When unstrained S (orthorhombic, Fddd) is measured, the band gap is 2.6 eV. HSE06@PBE predicts that S (space group P3121) (+0.75% biaxial strain in the (0001) plane) has a computed energy band gap of 2.82 eV.